formula	space group	method	remark	energy of formation [eV/atom]	measured
Rh2CdZn3	Cmmm	r2SCAN+D3(BJ)	-	-0.33	-
ScRu2Ga	Fm-3m	r²SCAN	-	-0.47	-
SrRuIrSi2	I-4m2	AM05	-	-0.79	-
Rb2PdF2Br2	Pmm2	GGA-PBEsol	-	-1.71	-
inverse Heusler Ti2CoAl	-	SevenNet-l3i5 (machine-learned potential)	-	-0.31	-
KInRuH6	P312	RPA@r2SCAN	doubtful: it includes the strain energy of another functional's geometry	-0.09	-
Al2NP	Pmn21	vdW-DF2	doubtful: it includes the strain energy of another functional's geometry	-1.01	-
V3Cr4W5	Imm2	GGA-PBEsol	-	-0.03	-
Ti2Ru4RhAl3	P4mm	r2SCAN+rVV10	-	-0.87	-
Mg2ZnCdSn2O8	Imm2	r²SCAN	-	-2.07	-
Ba2LaNbO6	C2/m	RPA@r2SCAN	-	-3.24	-
Pb2ZnSnTe4	P4mm	TPSS	doubtful: it includes the strain energy of another functional's geometry	-0.26	-
magnesium germanide	P-62m	vdW-DF2	-	-0.18	Mg2Ge (cubic, Fm-3m): formation enthalpy -0.398 eV/atom (298 K)
GaAlSb2	C2/m	SCAN	doubtful: it includes the strain energy of another functional's geometry	-0.07	-
ScAgTe2	R3m	GGA-PBEsol	-	-0.76	-
Rb2AgSb	Cmcm	MACE-MPA-0 (machine-learned potential)	-	-0.39	-
HfRuNiSi2	I-4m2	PET-OMat-S (machine-learned potential)	-	-0.72	-
La2Ni2AlSi	P4mm	HSE06	-	-0.63	-
In2Ga5P7	R3m	r²SCAN	-	-0.45	-
A15 V3Au	Pm-3n	r²SCAN	-	-0.07	-
Sc3GaAl2N6	P3m1	SCAN+rVV10	-	-1.58	-
In4Ga2P3As3	Pmm2	GGA-PBEsol	-	-0.23	-
Ca2SnSe3	P-3m1	r²SCAN	-	-1.65	-
Tl2SCl4IBr	I4mm	GGA-PBEsol	-	-0.56	-